First-principles data

amorphous In-Ga-Zn oxide (In:Ga:Zn = 1:1:2), Zn atom (bonded to 5 O; 3.57 Å from the defect) at an O vacancy (charge +2; the missing O was bonded to 2 In and 2 Zn; nearest metals Zn at 1.8 Å, In at 2.3 Å, In at 2.3 Å, Zn at 2.8 Å and Ga at 3.3 Å) | r2SCAN meta-GGA (remark: such values missed their lab check; a learned potential made the glass) | ⁶⁷Zn quadrupolar coupling constant C_Q 24.1 MHz | EFG tensor asymmetry 0.78